First-principles data

[DFT (PBEsol)] NiCo2FeB4 [#6]: cell volume per atom = 8 Å^3/atom